Within r2SCAN meta-GGA, MgZnO₂ in space group Pmc2₁ doped to 2.6×10²¹ cm⁻³ with F on the O sublattice (6.25% of sites) (ordered alloy, periodic array of neutral dopants, site beside 2 Mg and 2 Zn, at the undoped r2SCAN lattice, site symmetry m, no spin-orbit coupling) (remark: not checked against measurements; another form is close in energy, and other methods may prefer it) is found to have an electron Fermi energy (EF − Ec) from the unperturbed host band structure at the same carrier concentration of 1.563 eV and a D(EF) for rigid bands of the pure host at matched electron density of 3.4e+21 per eV per cm³.
Within HSE06 hybrid DFT, a sodium-for-gallium substitution in beta-Ga₂O₃ (6-coordinate Ga site, mean Ga–O bond length 2.00 Å, spin-only moments 1 μB (charge -1) and 0 μB (charge -2)) (remark: the carrier changes its orbital on the way; the host also self-traps holes; such barriers missed their lab check, and real ones can be far lower) is found to have an activation barrier for capture of a hole at charge -2, Marcus model of 0.02 eV.
4H-SiC (P63mc) doped with manganese to 3.0×10²¹ cm⁻³ (6.25% of the silicon sites) (periodically repeated neutral dopants, k site coordinated by 4 C, r2SCAN lattice constants of the pristine host, site symmetry 3m, no SOC) was studied in HSE06 on r2SCAN geometries (remark: not checked against measurements; another form is close in energy, and other methods may prefer it), where its change in VBM energy due to doping, with the host atom cores as reference equals -0.186 eV, its spectral weight PKm(k) of the valence band edge state equals 75 %, its Mn contribution to the valence band maximum equals 1.5 % and its exchange splitting of the valence band maximum (minority minus majority spin) equals 0.023 eV.
Within HSE06 band edges on the r2SCAN+rVV10 line-up, the short-circuited TiN(111)/Pca2_1-Hf₀.₅Zr₀.₅O₂(001)/TiN(111) heterostructure with each electrode terminated by its Ti plane (8 cation planes thick, ordered alloy, rock-salt TiN strained to fit the film, abrupt single-domain model, polarization counted from cubic fluorite, with 1/2 O added and 1/2 H added for each outermost cation at its top interface, polarized away from the top interface) (remark: this method missed its lab check; the film became distorted at an interface) is found to have an electron SBH at the interface on the tail side of the polarization vector of 1.20 eV, a conduction-band offset from the electrode Fermi level (P toward the interface) of 0.78 eV, a depth of the valence-band maximum below the electrode Fermi level (P away from the interface) of 4.54 eV and a depth of the valence-band maximum below the electrode Fermi level (P toward the interface) of 4.96 eV.
The etch step HF(g) → F (on 3 Ti) + H (on 3 Ti) (HF breaking its H-F bond) on bare TiN(111), ending in Ti (0.93 nm² cell) was studied in r2SCAN+rVV10 (remark: its electronic state is in doubt; r2SCAN+rVV10's magnetism here may be an artefact), where its Bader charge on the reacting F atom in the transition state equals -0.76 e and its Bader charge on the reacting H atom in the transition state equals 0.21 e.
Within RPBE, the Σ3 (11-1)/(-1-15)[1-10] asymmetric tilt grain boundary in fcc Cu (tension normal to the boundary at 0 K, lateral lattice fixed, 39-site bicrystal, minimum width 2.5 Å, boundary spacing 14 Å, 450 eV cutoff) (remark: not checked against measurements; usually a few % past an instability) is found to have a highest normal stress reached in ideal tensile deformation of 13.2 GPa.
Within r2SCAN meta-GGA, Mg on Zr's site next to Ti on Zr's site in monoclinic ZrO2 (P21/c) (in its lowest form at each charge) (remark: the pair may not be bound; its two charges lie on unlike sites or axes; not checked against measurements) is found to have a (−2/−3) CTL above the VBM of 3.85 eV, a dε(-2/-3)/dP, referenced to the VBM of 25 meV/GPa and a pressure coefficient of the energy separation from the (-2/-3) level up to the CBM of -24 meV/GPa.
Within HSE06 hybrid DFT, C on Ge's site next to Si on Ge's site in diamond-cubic Ge (Fd-3m) (at the measured lattice, charge 0, C3v symmetry, local vibrational mode: the highest of 4, mainly a stretch of Si-C) is found to have a harmonic wavenumber for a supercell of 64 lattice sites with single-k-point sampling of 603 cm^-1.